DFT results

## CuPtMg2 (#123)
r2SCAN+SOC results
remark: doubtful
DOS within ~0.2 eV of EF: 0.293 states/eV per atom
mean carrier speed at the Fermi energy: 9.039 10⁵ m/s